Simulation summary

We ran r2SCAN meta-GGA on rhombohedral Ca2LuCu4 (#166) and found that its crystallographic density Dx is 5.33 g/cc, its energy above the convex hull of competing phases is 15 meV per atom, its energy of cohesion is 3.60 eV atom⁻¹ and its density of states at the Fermi level is 0.60 per eV per atom.
When zinc-blende beryllium sulfide is calculated with GGA-PBE, the mean atomic volume is 14.5 A^3/atom.
We ran HSE06 hybrid DFT on trigonal Y2SnCl2 (#164) and found that its calculated energy band gap is 0.00 eV.
We ran r2SCAN+D3 on Hg5Br3Cl (Cm) and found that its crystallographic density Dx is 7.97 g/cc and its energy above the convex hull of competing phases is 16 meV per atom.
We ran r2SCAN meta-GGA on Ba3Ga2O5Cl2 (I4/mmm) and found that its mean atomic volume is 17.1 A^3/atom.
We ran GGA-PBE on Cs3K2NaTe3 (Amm2) and found that its mean atomic volume is 45.1 A^3/atom.
We ran r2SCAN+rVV10 on rhombohedral MgTiBr6 (#148) and found that its magnetic moment per atom is 0.00 Bohr magnetons per atom.
When cubic BaSrNb2O6 (#225) is calculated with r2SCAN meta-GGA, the ΔHf is -3.10 eV atom⁻¹.
When tetragonal LiSrAs (#129) is calculated with r2SCAN meta-GGA, the magnetic moment per atom is 0.00 Bohr magnetons per atom.
When monoclinic K3Cu4Fe2S6 (#12) is calculated with r2SCAN meta-GGA, the ΔHf is -0.82 eV atom⁻¹.
When triclinic Y2Hf2Zr3O13 (#1) is calculated with GGA-PBE, the crystallographic density Dx is 6.94 g/cc, the energy above the convex hull of competing phases is 10 meV per atom and the energy of cohesion is 7.50 eV atom⁻¹.
We ran r2SCAN+rVV10 on monoclinic KAs2Te (#15) and found that its mean atomic volume is 31.5 A^3/atom.
When monoclinic Ba3Ni2TaO9 (#8) is calculated with r2SCAN+U, the mean atomic volume is 13.8 A^3/atom.
We ran r2SCAN meta-GGA on orthorhombic europium thioaluminate (#66) and found that its ΔHf is -1.66 eV atom⁻¹.
We ran r2SCAN meta-GGA on tetragonal KRuP (#129) and found that its crystallographic density Dx is 3.37 g/cc, its energy above the convex hull of competing phases is -58 meV per atom, its energy of cohesion is 4.18 eV atom⁻¹ and its density of states at the Fermi level is 0.35 per eV per atom.
When orthorhombic Zr5Mn5Si5H3 (#59) (u: 5.4, double counting: fixed, kelvin: 600) is calculated with PBEsol+DMFT at 600 K with U = 5.4 eV and a fixed double counting, paramagnetic, the paramagnetic DMFT band gap is 0.0 eV, the max. long-lived local moment mz (DMFT, PM phase) is 2.0 μB and the maximum instantaneous local moment along a single axis (DMFT) is 2.66 μB.
We ran r2SCAN meta-GGA on cubic CeRu2Al (#225) and found that its ΔHf is -0.47 eV atom⁻¹.
We ran r2SCAN+U on orthorhombic LiCrGeO4 (#62) and found that its mean atomic volume is 10.1 A^3/atom.
When monoclinic FePtGe2 (#12) is calculated with r2SCAN meta-GGA, the maximum atomic magnetic moment μ_max is 2.18 μB, the μ_0M_s is 0.00 T, the spin polarization ratio at the Fermi energy (absolute value) is 0.0 % and the energy gain of the FM state over the most stable alternative spin configuration is -61.4 meV per magnetic atom.
When cubic MoSBr (#216) is calculated with rev-vdW-DF2, the magnetic moment per atom is 0.00 Bohr magnetons per atom.
When Ni2O3 (Pbcn) is calculated with GGA-PBE, the magnetic moment per atom is 0.00 Bohr magnetons per atom.
When tetragonal PbEuSe2 (#123) is calculated with r2SCAN meta-GGA, the crystallographic density Dx is 7.31 g/cc, the energy above the convex hull of competing phases is -2 meV per atom, the energy of cohesion is 4.02 eV atom⁻¹ and the density of states at the Fermi level is 0.10 per eV per atom.
When monoclinic CsInSnS4 (#11) is calculated with GGA-PBE, the mean atomic volume is 30.4 A^3/atom.
When rhombohedral Al2CrVO6 (#146) is calculated with r2SCAN+U, the calculated Eg^dir is 1.58 eV.